According to DFT (r2SCAN), NbWCo10 [P312, No. 149] has an a-axis lattice constant of 4.401 angstrom, a c of 8.288 angstrom, a density of 10.34 g/cm³, a nearest-neighbor distance averaged over all atoms of 2.497 angstrom, a shortest Co–neighbor distance in the first coordination shell of 2.464 angstrom and a maximum first-shell Co–neighbour separation r_max of 2.609 angstrom.
At the DFT (PBEsol) level, CaAg2SnSSe3 [P1] (remark: doubtful: the gap is so narrow that the bands may be crossed or inverted) shows a calculated VBM–CBM gap of 0.04 eV.